First-principles data

Q: What does r2SCAN+rVV10 give for BiInS₂ [C2/m]?
A: The interband contribution to ε2 at 3 eV is 10 and the interband contribution to ε2 at 5 eV is 10.

Task: estimate the r2SCAN+U result for KCeCdCl6 [P-31c].
Answer: Ce magnetic moment 0.99 μB

Q: What does r2SCAN meta-GGA give for ordered V₂In₀.₅Al₀.₅ [P4/mmm]?
A: The Drude plasma frequency is 2.92 eV, the rms Fermi velocity ⟨v_F²⟩^(1/2) is 2.09 ×10⁵ m/s, the product of electrical resistivity ρ and carrier mean free path λ is 12.8 ×10⁻¹⁶ Ω m², the lowest free-carrier plasma energy is 0.90 eV, the plasma frequency along the direction where it is highest is 3.51 eV and the figure of merit ρλ along the optimal transport axis is 8.89 ×10⁻¹⁶ Ω m².

Q: What does r2SCAN meta-GGA give for CoRh₂Ga₃ [P4/mmm]?
A: The lightness (L*) is 74, the a* coordinate in CIELAB color space is 0.00, the b* (CIELAB color) is -1 and the C*ab is 1.

Task: estimate the HSE06 hybrid DFT result for C₁₆H₁₂I₂ [R3̄m].
Answer: theoretical smallest direct gap 4.21 eV, theoretical fundamental gap including spin–orbit effects 4.04 eV and theoretical SOC-corrected minimum direct gap 4.10 eV

Q: What does r2SCAN meta-GGA give for MgHfIrPt [F-43m]?
A: The theoretical band gap Eg is 0.00 eV.

Q: What does r2SCAN meta-GGA give for FrZn₂F₆ [P3̄1m]?
A: The theoretical fundamental gap including spin–orbit effects is 0.00 eV.

Task: estimate the r2SCAN shifted to the HSE06 gap result for CuScSn₂S₅ [Cmc2₁].
Answer: n(0) 3.06, high-frequency dielectric constant ε∞ 9.35, refractive index at 589 nm 3.29, Δn(λ → ∞) 0.027, birefringence Δn at 589 nm 0.288 and threshold energy for direct absorption of 1 per micrometer 1.35 eV